DFT results

According to DFT-LDA, Sc3FeRu2Si3 (space group Amm2) has a magnetic moment per atom of 0.03 μB/atom. At the r2SCAN meta-GGA level, a film, in (100) orientation, of Co2PtNi3Al6 (thickness ≈ 12 Å, indexed as {102} in the underlying tetragonal cell, Ru substituted for the outermost Co) shows a magnetic moment per atom of 0.10 μB/atom. According to HSE06 hybrid DFT, Mo3MnAl2C2 (space group P3m1) has a magnetic moment per atom of 0.30 μB/atom. At the GAM level, a two-dimensional crystal of V2CrS6 (space group C2/m) (2 layers thick) (remark: doubtful: the cells may differ in a second way, such as a distortion that only some of them made, so their differences needn't come from the stated change) shows a magnetic moment per atom of 0.45 μB/atom. At the GGA-PBEsol level, the (0 0 1) surface of CrAsSe (space group P2_13) (slab thickness = 12.1 Å) shows a magnetic moment per atom of 1.00 μB/atom. At the BEEF-vdW level, the (0 0 1) surface of FeZn2 (space group I4_1/amd) (slab thickness = 21.8 Å) shows a magnetic moment per atom of 0.70 μB/atom. At the r2SCAN meta-GGA level, the (0 0 1) surface of Ni5Cu4 (space group I4/mmm) (slab thickness = 5.2 Å) (remark: doubtful) shows a magnetic moment per atom of 0.38 μB/atom. At the GGA-PBEsol level, the (110) surface of MgNbCo2 (space group Fm-3m) (4.2 Å film) shows a magnetic moment per atom of 0.00 μB/atom. According to HSE06 hybrid DFT, the (100) surface of Fe3Al2B2 (space group Cmmm) (7.2 Å film) has a magnetic moment per atom of 0.83 μB/atom. According to GGA-PBEsol, Sr2Fe2OSe2F2 (space group I4/mmm) has a magnetic moment per atom of 0.86 μB/atom. At the GGA-PBEsol level, the (11-20) surface of TlCdCrCl6 (space group P312) (slab thickness = 13.0 Å) shows a magnetic moment per atom of 0.33 μB/atom. According to r2SCAN meta-GGA, the (1 0 0) surface of BaTiNiAs2 (space group I-4m2) (slab thickness = 12.0 Å) has a magnetic moment per atom of 0.11 μB/atom.